Calculated properties

Within r²SCAN+rVV10 and r²SCAN, orthorhombic KF·2H₂O (Pmc2₁) is found to have a largest longitudinal piezoelectric stress constant of 0.14 C m⁻², a largest longitudinal piezoelectric charge coefficient of 9.7 pC/N, a maximum shear piezoelectric response d_shear of 16.0 pC/N, a magnitude of the piezoelectric charge constant under hydrostatic pressure of 1.1 pC/N, a maximum longitudinal g coefficient of 228 mV m/N and a maximum thickness-mode electromechanical coupling coefficient k_t² of 1.4 %.